Simulation summary

| crystal | space group | theory | remark | result |
|---|---|---|---|---|
| Cr1 Cu1 S4 Zr1 | Imma | DFT-HSE06 | - | theoretical minimum direct band gap 0.88 eV |
| Ga1 Ge2 V9 | Pmmm | DFT-r2SCAN | - | magnetization M 0.00 μ_B/atom |
| Br4 Hf1 I2 In2 | C2/m | r²SCAN+rVV10 | - | electron band mass 1.60 m_e |
| Fe2Ni2Ir | C2/m | DFT-r2SCAN | - | K0 216 GPa |
| Cl5 K2 Li1 Pu1 | Cmc21 | r²SCAN+U | - | electric field gradient (EFG) Vzz at lithium nuclei 0.108 ×10²¹ V/m²; ηQ(Li) 0.39; magnitude of e²qQ/h at the Li site 0.105 MHz; highest NQR transition frequency for Li 0.054 MHz |
| Pd2 Si2 Th1 | I4/mmm | DFT-r2SCAN | - | 3p orbital population per Si atom (occupied states) 2.8; Si 3p-band center vs. EF (occupied states) -3.52 eV |
| Pt1 Sn4 Sr1 | Cmcm | DFT-r2SCAN | - | ⟨q_Bader⟩(Sr) 1.37 e; ⟨q_Bader⟩(Pt) -1.33 e; ⟨q_Bader⟩(Sn) -0.01 e |
| Ga1 Pt2 Zr1 | P63/mmc | DFT-r2SCAN | - | Fermi-level DOS projected onto Pt 5d orbitals (per eV per Pt atom) 0.21; Fermi-level DOS projected onto Zr 4d orbitals (per eV per Zr atom) 0.79; Fermi-level DOS projected onto Ga 4s orbitals (per eV per Ga atom) 0.031; Fermi-level DOS projected onto Ga 4p orbitals (per eV per Ga atom) 0.58 |
| CsGdS4 | P4/nbm | r²SCAN+rVV10 | - | Néel temperature 3.9 K; mean-field critical temperature 12 K; Curie–Weiss temperature -18 K; bandwidth of the spin-wave dispersion 0.85 meV; spin-wave velocity along the fastest direction 0.37 km/s |
| Pb3ZrTi2O9 | Pmm2 | DFT-r2SCAN | - | modulus of rigidity 43.6 GPa; Young's modulus 113 GPa; transverse contraction ratio 0.29; density 7.75 g/cm³; bulk modulus (K) 69.6 GPa; elastic anisotropy (universal index) 3.2 |
| Co2 Cr1 W1 | P4/mmm | DFT-r2SCAN | - | interband ε2 at 0.5 eV 48; interband ε2 at 0.75 eV 54; interband ε2 at 1 eV 49; interband ε2 at 1.25 eV 53; interband ε2 at 1.5 eV 48; interband ε2 at 2 eV 40 |
| C6H8FeN10O2S2 | C2/c | r²SCAN+rVV10 | - | 2p orbital population per N atom (occupied states) 3.0; N 2p-band center vs. EF (occupied states) -6.06 eV; 1s orbital population per H atom (occupied states) 0.4; H 1s-band center vs. EF (occupied states) -9.03 eV; 3p orbital population per S atom (occupied states) 4.3; S 3p-band center vs. EF (occupied states) -3.42 eV |
| Ba4 Bi8 In1 | Pmm2 | r²SCAN+rVV10 | - | mean atomic volume 36.4 Å³ per atom |
| C28H34N4O2 | P-1 | r²SCAN+rVV10 | - | 2p orbital population per C atom (occupied states) 2.8; occupied C 2p band centre relative to the VBM -5.66 eV; 1s orbital population per H atom (occupied states) 0.7; occupied H 1s band centre relative to the VBM -6.16 eV; 2p orbital population per O atom (occupied states) 4.7; occupied O 2p band centre relative to the VBM -4.06 eV |
| Bi2 O8 Pb1 Te1 | Cmmm | DFT-r2SCAN | - | average Bader volume of Pb 15.8 Å^3; average Bader volume of Bi 17.3 Å^3; average Bader volume of Te 9.0 Å^3; average Bader volume of O 14.8 Å^3 |
| Ca2 La1 Y1 | P4mm | DFT-r2SCAN | metallic, and in good metals electrons carry most of the heat | PBEsol Wiedemann-Franz electronic thermal conductivity κel at 300 K 7.1 W/(m·K); B/G ratio 1.63; longitudinal wave speed cL 3.62 km/s; transverse sound velocity 2.10 km/s; average acoustic velocity 2.33 km/s; Debye temperature (ΘD) 204 K; minimal lattice thermal conductivity (k_min) 0.38 W/(m·K) |